DFT results

| Crystal | Space group | System | Theory | Remark | Direction-averaged hole mass m_h (harmonic mean) [m₀] |
|---|---|---|---|---|---|
| monoclinic Mg2HfSiO6 | Cc | - | AM05 | doubtful | 2.872 |
| TaNbO5 | Pmc21 | -3% uniaxial strain along [100] | GGA-PBE | - | 1.636 |
| LaBi5Al2O12 | Cm | - | mBJ | doubtful | 2.598 |
| monoclinic ordered Ge0.5Si0.5O2 | P21 | +0.75% shear strain between [001] and [010] | GGA-PBEsol | doubtful | 2.717 |